First-principles data

| formula | symmetry | method | bulk modulus K [GPa] |
|---|---|---|---|
| tetragonal HgLi2I4 | P-42m, #111 | GGA-PBE | 10 |